{"compound": "Pd12Sn3Sb", "space_group": "P4/mmm", "method": "r²SCAN", "remark": "metallic, and in good metals electrons carry most of the heat", "B/G": 2.77, "longitudinal speed of sound [km s⁻¹]": 4.65, "transverse speed of sound [km s⁻¹]": 2.29, "Debye-averaged speed of sound [km s⁻¹]": 2.58, "Debye temperature θD [K]": 304, "minimum lattice contribution to the thermal conductivity [W m⁻¹ K⁻¹]": 0.81}
{"compound": "Mg3CdO4", "space_group": "Pmn21", "method": "r²SCAN", "B/G": 2.90, "longitudinal speed of sound [km s⁻¹]": 6.59, "transverse speed of sound [km s⁻¹]": 3.20, "Debye-averaged speed of sound [km s⁻¹]": 3.60, "Debye temperature θD [K]": 458, "minimum lattice contribution to the thermal conductivity [W m⁻¹ K⁻¹]": 1.3}
{"compound": "Zr2Ni3Si4", "space_group": "Cmce", "method": "r²SCAN", "remark": "metallic, and in good metals electrons carry most of the heat", "B/G": 1.77, "longitudinal speed of sound [km s⁻¹]": 7.10, "transverse speed of sound [km s⁻¹]": 4.03, "Debye-averaged speed of sound [km s⁻¹]": 4.48, "Debye temperature θD [K]": 560, "minimum lattice contribution to the thermal conductivity [W m⁻¹ K⁻¹]": 1.5}
{"compound": "ZnNiLa₂Ge₄", "space_group": "Amm2", "method": "r²SCAN", "remark": "metallic, and in good metals electrons carry most of the heat", "B/G": 1.80, "longitudinal speed of sound [km s⁻¹]": 4.66, "transverse speed of sound [km s⁻¹]": 2.63, "Debye-averaged speed of sound [km s⁻¹]": 2.92, "Debye temperature θD [K]": 319, "minimum lattice contribution to the thermal conductivity [W m⁻¹ K⁻¹]": 0.74}
{"compound": "Co2GeO3", "space_group": "P-1", "method": "r²SCAN+U", "B/G": 2.02, "longitudinal speed of sound [km s⁻¹]": 4.78, "transverse speed of sound [km s⁻¹]": 2.61, "Debye-averaged speed of sound [km s⁻¹]": 2.91, "Debye temperature θD [K]": 374, "minimum lattice contribution to the thermal conductivity [W m⁻¹ K⁻¹]": 1.0}
{"compound": "BaZrNb2O8", "space_group": "P-3m1", "method": "r²SCAN", "B/G": 2.81, "longitudinal speed of sound [km s⁻¹]": 4.83, "transverse speed of sound [km s⁻¹]": 2.38, "Debye-averaged speed of sound [km s⁻¹]": 2.67, "Debye temperature θD [K]": 302, "minimum lattice contribution to the thermal conductivity [W m⁻¹ K⁻¹]": 0.77}
{"compound": "Ir₃CoV₄", "space_group": "I4/mmm", "method": "r²SCAN", "remark": "metallic, and in good metals electrons carry most of the heat", "B/G": 2.20, "longitudinal speed of sound [km s⁻¹]": 5.52, "transverse speed of sound [km s⁻¹]": 2.94, "Debye-averaged speed of sound [km s⁻¹]": 3.28, "Debye temperature θD [K]": 413, "minimum lattice contribution to the thermal conductivity [W m⁻¹ K⁻¹]": 1.1}
{"compound": "Pt₃MnCa₂Ge₄", "space_group": "P-4m2", "method": "r²SCAN", "remark": "metallic, and in good metals electrons carry most of the heat", "B/G": 3.40, "longitudinal speed of sound [km s⁻¹]": 4.06, "transverse speed of sound [km s⁻¹]": 1.87, "Debye-averaged speed of sound [km s⁻¹]": 2.10, "Debye temperature θD [K]": 235, "minimum lattice contribution to the thermal conductivity [W m⁻¹ K⁻¹]": 0.61}